First-principles data

Formula; Symmetry; System; Theory; Result
Mo3VS3Se5; P3m1; As substituting for Se (site 4 of 5), 1 in 15; HSE06+D3(BJ); "density of states N(E) averaged over approximately EF ± 0.4 eV 0.168 states/eV per atom; maximum site-projected spin moment 1.181 μB"
CaNbBi2O8; Cmmm; (010) surface, 10.7 Å film; r2SCAN; work function Φ 6.06 eV
half-Heusler VRuSb; F-43m; -; GW (G0W0 from r2SCAN); theoretical energy gap 0.62 eV
InAsS; P2_1/m; Te dopant on an As site, 1 in 8; LDA; theoretical ε(lowest unoccupied) − ε(highest occupied) 0.000 eV
Fe5CoPt4; Pmmm; -; PBEsol; "longitudinal acoustic velocity (polycrystalline average) 4.907 km s⁻¹; speed of sound (shear waves, polycrystal) 2.493 km s⁻¹; ΘD (elastic) 354.4 K"
Ti2C; Fd-3m; -; PBEsol; density of states N(E) averaged over approximately EF ± 0.4 eV 0.520 states/eV per atom
Ca2Cu4Si3P; P4mm; As dopant on a P site, 1 in 4; AM05; density of states N(E) averaged over approximately EF ± 0.4 eV 0.262 states/eV per atom
LaRhGe; C2/m; (110) surface, 8.2 Å film; HSE06; density of states N(E) averaged over approximately EF ± 0.2 eV 0.511 states/eV per atom
Sc2InN3; Pmmm; neutral interstitial N, 24-atom cell; SOGGA11; "total magnetic moment per cell 0.966 μB; maximum site-projected spin moment 0.222 μB"
plumboselite (Pb3SeO5); -; In dopant on a Se site, 1 in 4; r2SCAN+rVV10; "unit-cell parameter a 10.88 Å; length of lattice vector b 10.46 Å; unit cell dimension c 5.682 Å; mean dopant–neighbour distance over the 3 closest atoms 2.037 Å; atomic volume change ΔΩ/Ω0 0.786 %"
SrCa2Te3 (010) surface; Immm; 16.1 Å film; HSE06; "average nearest-neighbour interatomic distance 3.190 Å; slab thickness between the outermost nuclei 13.21 Å; shortest interatomic distance 3.124 Å"
MnBiVO5; P1; Ag dopant on a Mn site, 1 in 4; PBEsol; substitution energy E_sub 2.03 eV
Y3Cu2Ga9; C2/m; Ge dopant on a Ga site (6-fold site), 1 in 18; PET-OMat-S (machine-learned potential); substitution energy E_sub 0.34 eV
CoPt2Cu4 (010) surface; Immm; 3.6 Å film; r2SCAN; "density of states N(E) averaged over approximately EF ± 0.2 eV 0.503 states/eV per atom; spin polarization ratio near the Fermi energy -26.91 %; maximum site-projected spin moment 2.275 μB"
Hf2TaMoSi2; Pmn2_1; -; PET-OMAD-S (machine-learned potential); lowest optical-branch frequency at the BZ center (negative for an imaginary mode) 95.64 1/cm
TmS (001) surface; Fm-3m; 5.5 Å film; r2SCAN; magnetic moment per atom 0.68 μ_B/atom